Calculated properties

Formula	Space group	Case	Theory	Remark	Total magnetic moment per cell [μ_B]	Maximum atom-resolved spin moment [μ_B]
2H-tungsten(IV) sulfide	P6_3/mmc	substitutional Pb impurity at the W site (Pb_W), sublattice concentration 1/8	DFT-LDA	doubtful: the moment doesn't fit the electron count, so bands are partly filled on this k-mesh	0.551	0.113